{"compound": "amorphous HfO2 with 6.7 OH per nm²", "system": "reaction O-H* + HfCp2Cl2 → O-Hf(C5H5)Cl2* + CpH (HfCp2Cl2 = dichlorobis(cyclopentadienyl)hafnium) at a full inhibitor layer of bis(dimethylamino)dimethylsilane (bound by SiMe2(NMe2)2 + H* → SiC4H12N* + C2H7N; 1.7 per nm²), less one molecule per cell,, 1.19 nm² cell", "method": "r2SCAN+rVV10", "remark": "not checked against measurements; from a constrained structure, not a true saddle; one patch of a glass that a learned potential made", "apparent activation energy relative to the separated reactants [eV]": 0.90, "activation barrier from the adsorbed state [eV]": 2.22, "ETS(inhibited) − ETS(uninhibited), each at its best site [eV]": 1.61}
{"compound": "anatase TiO2 with 1 Sr for Ti and 2 Ta for Ti in 8 formula units", "system": "lowest arrangement found, stress-free, space group P1", "method": "PBEsol", "remark": "not checked against measurements", "minimum Γ-point optical phonon wavenumber (24-atom cell, without LO/TO splitting) [cm⁻¹]": 41, "frequency of the highest zone-center optical mode (24 atoms per cell, no LO/TO splitting) [cm⁻¹]": 922}
{"compound": "indium interstitial in amorphous Al3O3N", "system": "averaged over the lowest-energy site in each cell", "method": "DD-PBE0 on r2SCAN geometries", "remark": "not checked against measurements; a learned potential made the glass; charge or spin leaves the guest in some cells; an electronic state is unsure", "transition level ε(0/+) measured from the VBM [eV]": 5.20}
{"compound": "[In(NH3)2(H2O)4]3+ in water", "system": "octahedrally coordinated, singlet spin state", "method": "B3LYP-D4/C-PCM with 12 explicit outer waters", "dav(In–N_ammine) [angstrom]": 2.215, "mean indium–oxygen distance for inner-sphere water ligands [angstrom]": 2.243, "number of solute–outer water hydrogen bonds with the solute as donor": 11, "hydrogen-bond number NHB (donor: outer waters, acceptor: solute)": 3}
{"compound": "CoSi", "space_group": "P213", "system": "free-standing 0.98 nm diameter [111] nanowire, 54 atoms per repeat, as Co27Si27", "method": "RPBE on rescaled r2SCAN geometries", "remark": "this method missed its lab check on elements' work functions; partly reconstructed from the ideal cut", "work function [eV]": 4.56}
{"compound": "a 6-atom Ni cluster on Si(111), with one CH3 on each top Si atom", "method": "r2SCAN+rVV10", "remark": "this method missed its lab check; reactions weren't searched for, so a lower one may exist", "ΔE (surface-bond-breaking vs lowest-energy intact configuration) [eV]": -1.45}
{"compound": "α-cristobalite SiO2(101) surface with 4.9 single silanol groups per nm²", "system": "band of the antisymmetric deformation of CH3 bonded to C (4 modes per cell) at the reacting site after the step O-H* + Hf(MeCp)2Me(OMe) → O-Hf(MeCp)2(OMe)* + CH4, lateral cell size 1.6 nm²", "method": "PBEsol", "remark": "not checked against measurements; the product may have lower forms", "out-of-plane IR intensity per cell [km/mol]": 9.5}
{"compound": "amorphous oxide of In and Ga in the atomic ratio 1:5", "system": "O atom (bonded to 2 In and 2 Ga; 2.41 Å from the defect) at an O vacancy (charge 0; the missing O was bonded to 1 In and 3 Ga; nearest metals Ga at 1.3 Å, In at 2.2 Å, Ga at 2.4 Å, Ga at 3.0 Å and In at 3.5 Å)", "method": "HSE06 on r2SCAN geometries", "remark": "such values missed their lab check; a learned potential made the glass", "NQCC C_Q for ¹⁷O [MHz]": -2.36}
{"compound": "Ru", "space_group": "#194", "system": "freestanding 0.95 nm thick membrane with (11-20) surface orientation, made, number of atomic layers N = 7", "method": "r2SCAN", "remark": "this method missed its lab check on elements' work functions; magnetic here, unlike the bulk, perhaps spuriously", "work function [eV]": 4.40}
{"compound": "gas-phase fragmentation of GeCl(NH2)2⁺ to Cl⁺ and neutral Ge(NH2)2", "method": "ωB97M-V//ωB97X-D3(BJ)", "remark": "not checked against measurements", "dissociation energy (T = 0 K) [eV]": 8.14}
{"compound": "SiH2⁻ formation from gaseous SiH2(AsH3) by electron-induced dipolar dissociation with loss of AsH3⁺", "method": "CCSD(T)//ωB97X-D3(BJ)", "remark": "not checked against measurements", "Eth (thermochemical, 0 K) [eV]": 9.36}
{"compound": "the reaction TiHCl* → TiCl* + H* on N/Ti-terminated TiN(100)", "method": "harmonic transition-state theory on rev-vdW-DF2", "remark": "this method missed its lab check on barriers; the saddle has no imaginary mode on a rigid slab", "log10 of the forward rate constant in s⁻¹ at 200 °C": -3.7, "log10 of the forward rate constant in s⁻¹ at 300 °C": -0.8, "log10 of the forward rate constant in s⁻¹ at 400 °C": 1.2, "base-10 logarithm of the per-site reverse rate constant in s⁻¹ at 300 °C and unit coverages": 10.5}